DFT results

Compound & Case & Theory & e²qQ/h for ¹²¹Sb [MHz] & Integrated spin magnetization in the atom's Voronoi volume [electrons] \\
\hline
zinc-blende Si0.5Ge0.5 & Sb on the Si site neighboring P on the Ge site, an ordered alloy, charge +1, spin 1/2, about C3v symmetry, nucleus: Sb with 3 Ge at 2.61 Å and 1 P at 2.76 Å, part of the defect, 2.76 Å from the atom with the most spin & r2SCAN on HSE06 geometries & -118 & 0.218 \\